Formula; Case; Functional; Remark; I_IR per cell (E ⊥ surface) [km/mol]
amorphous SiO2 surface model (OH coverage = 4.1 nm⁻²); "band of the Si-O stretch of O bonded to Hf and Si (mixed with the symmetric Hf-O stretch of O bonded to Hf and Si; motion of the slab's own bonds; the higher in wavenumber of 2 such; one mode per cell) at the reacting site after the step (O)2HfCl2* + H2O → (O)2HfCl(OH)* + HCl (earlier: HfCl4 binds at O-H and loses Cl as HCl, then the grafted group loses Cl as HCl to another O-H), 1.5 nm² cell"; r²SCAN+rVV10; "not checked against measurements; one small patch, and a learned potential made the glass; the product may have lower forms"; 320